First-principles data

r2SCAN+rVV10 run on low-cristobalite SiO2(101) (single-silanol coverage: 4.9 nm⁻²), band of the O-H stretch of hydrogen-bonded OH bonded to Hf and Si (one mode per cell) at the reacting site after the step O-SiMe3* + HfCl4 → O-HfCl3* + SiMe3Cl (earlier: SiMe3(NMe2) binds at O-H and loses NMe2 as HNMe2), supercell cross-section 1.6 nm² (remark: the product may have lower forms) finished: average length of the stretching bonds = 0.978 Å, longitudinal Cartesian force constant between the bonded atoms = 42.9 eV/Å², length of the H···O hydrogen bond = 2.14 Å
r2SCAN+rVV10 run on CF2 adsorbed on bare 4H-SiC(11-20), coverage 0.93 per nm², reacted: split into CF (on C and Si) and F (on Si), 1 C-F bond opened (remark: this method missed its lab check; other products may be lower) finished: energy of reactive adsorption from the gas phase, negative for exothermic adsorption = -4.59 eV
r2SCAN+rVV10 with HSE06 band edges run on 1T-HfS2 (P-3m1), interstitial Ar, with the pure elements as reservoirs (remark: a lower state may be missing; not converged with the cell's size; not checked against measurements) finished: ΔHf (EF = E_VBM + Eg/2) = 2.91 eV, equilibrium charge state for a mid-gap Fermi level = 0.00 e
LAK ΔSCF on r2SCAN geometries run on amorphous mixed oxide of indium, gallium and zinc in the atomic proportions 10:1:1, In atom (with a share of the trapped electrons; neighbours O at 2.16, 2.21, 2.21 and 2.35 Å; nearest metal In at 3.00 Å; 1.96 Å from the defect) at an O vacancy (charge 0; the missing O was bonded to 4 In; nearest metals In at 1.7 Å, In at 2.0 Å, In at 2.5 Å, In at 2.9 Å and Zn at 3.7 Å) (remark: not checked against measurements; a learned potential made the glass) finished: In 3d BE shift vs. mean In BE of the defect-free film = -0.22 eV
r²SCAN run on InGaZnO4 (No. 10), (W_In + v_Ga) complex, cation-ordered model, 6-fold O-coordinated In site, mean neighbour distance 2.19 Å, spin moment 2 μB at charge +2 and 1 μB at charge +1 (remark: one charge would lose its carrier to a band; from an extrapolated curve; such values missed their lab check) finished: E_rel (q = +2, from the q = +1 geometry) = 0.44 eV, mean number of phonons emitted (Huang–Rhys factor) on relaxing in charge state +2 from the charge +1 geometry = 13
r²SCAN run on α-Al2O3 (R-3c), C on Al's site next to Mg on Al's site, charge +3, C1 symmetry, local vibrational mode: the 2nd highest of 3 (remark: its lab check passed, but had no case like this; the ground state's spin is unsure) finished: harmonic vibrational frequency = 1360 cm-1, harmonic frequency with ¹³C substituted for ¹²C at the defect C atom = 1321 cm-1
LAK on r2SCAN geometries run on non-crystalline Ga-Zn oxide of metal composition Ga:Zn = 1:1, O atom (bonded to 2 Ga and 1 Zn; 3.81 Å from the defect) at interstitial H (charge -1; as H on metal; nearest metals Zn at 1.7 Å, Zn at 1.7 Å, Ga at 2.6 Å, Ga at 3.0 Å and Zn at 3.4 Å) (remark: such values missed their lab check; a learned potential made the glass; the structure isn't a minimum in HSE06; usually not the lowest form at this charge) finished: C_Q(¹⁷O) = 5.27 MHz
r2SCAN+rVV10//rev-vdW-DF2 run on reaction Ru(dmpd)2* → Ru(CH3C(CH)CHC(CH2)CH3)(dmpd)* + H* on Ru(0001) precovered with 7.5 O per nm², 1.59 nm² cell, dmpd: 2,4-dimethylpentadienyl (remark: the same calculation in rev-vdW-DF2 missed its lab check on clean surfaces' barriers; any barrier to entering the layer is left out) finished: transition-state energy relative to the gas-phase reactant = -1.17 eV
HSE06 on r2SCAN geometries run on amorphous mixed oxide of indium, gallium and zinc in the atomic proportions 1:3:6, O atom (bonded to 1 In, 1 Ga and 1 Zn; 2.50 Å from the defect) at interstitial H (charge +1; as a hydroxyl; nearest metals Zn at 2.5 Å, Zn at 2.5 Å, Zn at 2.6 Å, Ga at 3.1 Å and In at 3.6 Å) (remark: such values missed their lab check; a learned potential made the glass; includes a lasting rearrangement of the glass; the sign means little, as η is near 1) finished: C_Q(¹⁷O) = 2.84 MHz
r²SCAN run on non-crystalline Ga-Zn oxide of metal composition Ga:Zn = 5:1, Ga atom (bonded to 4 O; 4.00 Å from the defect) at an O vacancy (charge 0; the missing O was bonded to 2 Ga and 1 Zn; nearest metals Ga at 1.3 Å, Zn at 1.8 Å, Ga at 2.4 Å, Ga at 2.9 Å and Zn at 3.5 Å) (remark: not checked against measurements; a learned potential made the glass; with the core hole its sign may differ) finished: initial-state ΔBE(Ga 1s) vs. the Ga mean in the defect-free film = 0.13 eV, change in the atom's initial-state Ga 1s binding energy on introducing the defect = 0.37 eV
CCSD(T)//ωB97X-D3(BJ) run on gas-phase ligand-exchange reaction Al(CH3)2Cl + SnCl4 → Al(CH3)Cl2 + Sn(CH3)Cl3 (remark: not checked against measurements) finished: 298 K reaction enthalpy = -92.3 kJ mol⁻¹
r²SCAN run on zircon (ZrSiO4), (F_O + Y_Zr) complex, in the q = 0 charge state finished: average partial charge from Bader analysis of 3 oxygen atoms 3.3 Å away from the defect center = -1.49 e, average partial charge from Bader analysis of 3 oxygen atoms 3.5 Å away from the defect center = -1.49 e